{"formula": "Ni2Rh4IrPt2", "sg": "C2/m", "xc": "r2SCAN", "distance between nearest rhodium atoms [Å]": 2.60, "distance between nearest nickel atoms [Å]": 2.62, "minimum nickel–iridium bond distance d_min [Å]": 2.66, "minimum nickel–platinum bond distance d_min [Å]": 2.67}
{"formula": "RbKNaCl3", "sg": "P21/m", "xc": "r2SCAN+rVV10", "minimum sodium–chlorine bond distance d_min [Å]": 2.71, "minimum potassium–chlorine bond distance d_min [Å]": 3.09, "minimum rubidium–chlorine bond distance d_min [Å]": 3.27}
{"formula": "tetragonal In3Sc12Ti", "sg": "P4/mmm, No. 123", "xc": "r2SCAN", "distance between nearest scandium atoms [Å]": 3.17, "minimum scandium–indium bond distance d_min [Å]": 3.19, "minimum scandium–titanium bond distance d_min [Å]": 3.19}
{"formula": "tetragonal Ni8Ta", "sg": "I4/mmm, No. 139", "xc": "r2SCAN", "distance between nearest nickel atoms [Å]": 2.46, "minimum tantalum–nickel bond distance d_min [Å]": 2.53}
{"formula": "monoclinic La8PdSn2", "sg": "C2/m, No. 12", "xc": "r2SCAN", "minimum lanthanum–palladium bond distance d_min [Å]": 3.07, "minimum lanthanum–tin bond distance d_min [Å]": 3.31}
{"formula": "trigonal BaBr9Cs3Mn2", "sg": "P-3m1, No. 164", "xc": "r2SCAN+U+rVV10", "minimum manganese–bromine bond distance d_min [Å]": 2.65, "minimum barium–bromine bond distance d_min [Å]": 3.09, "minimum cesium–bromine bond distance d_min [Å]": 3.82}
{"formula": "Rb2Ce2US6", "sg": "C2/m", "xc": "r2SCAN+rVV10", "minimum uranium–sulfur bond distance d_min [Å]": 2.71, "minimum cerium–sulfur bond distance d_min [Å]": 2.85, "minimum rubidium–sulfur bond distance d_min [Å]": 3.36}
{"formula": "monoclinic Br8IrMn2", "sg": "C2/m, No. 12", "xc": "r2SCAN+U+rVV10", "minimum iridium–bromine bond distance d_min [Å]": 2.47, "minimum manganese–bromine bond distance d_min [Å]": 2.58}
{"formula": "TiTaRh", "sg": "Cmcm", "xc": "r2SCAN", "minimum titanium–rhodium bond distance d_min [Å]": 2.66, "distance between nearest tantalum atoms [Å]": 2.74}
{"formula": "rhombohedral Fe2GaNi2", "sg": "R-3m, No. 166", "xc": "r2SCAN", "minimum iron–nickel bond distance d_min [Å]": 2.45, "minimum nickel–gallium bond distance d_min [Å]": 2.45}
{"formula": "ScNiPt6", "sg": "P4/mmm", "xc": "r2SCAN", "minimum nickel–platinum bond distance d_min [Å]": 2.74, "distance between nearest platinum atoms [Å]": 2.74, "minimum scandium–platinum bond distance d_min [Å]": 2.77}
{"formula": "orthorhombic InSe", "sg": "Pmmn, No. 59", "xc": "r2SCAN+rVV10", "minimum indium–selenium bond distance d_min [Å]": 2.56}
{"formula": "tetragonal Ag3MgSb4Sr2", "sg": "P-4m2, No. 115", "xc": "r2SCAN+rVV10", "minimum silver–antimony bond distance d_min [Å]": 2.68, "minimum magnesium–antimony bond distance d_min [Å]": 2.88, "minimum strontium–silver bond distance d_min [Å]": 3.56}
{"formula": "trigonal Cr8Nb3Ti", "sg": "P3m1, No. 156", "xc": "r2SCAN", "distance between nearest chromium atoms [Å]": 2.38, "minimum niobium–chromium bond distance d_min [Å]": 2.82, "minimum titanium–chromium bond distance d_min [Å]": 2.84}
{"formula": "tetragonal Ge2Ni9Sb", "sg": "P4/mmm, No. 123", "xc": "r2SCAN", "minimum nickel–germanium bond distance d_min [Å]": 2.49, "distance between nearest nickel atoms [Å]": 2.49, "minimum nickel–antimony bond distance d_min [Å]": 2.54}
{"formula": "triclinic Cr3Li4O16Ti2V3", "sg": "P1, No. 1", "xc": "r2SCAN+U", "minimum lithium–oxygen bond distance d_min [Å]": 1.77, "minimum vanadium–oxygen bond distance d_min [Å]": 1.85, "minimum titanium–oxygen bond distance d_min [Å]": 1.90, "minimum chromium–oxygen bond distance d_min [Å]": 1.94}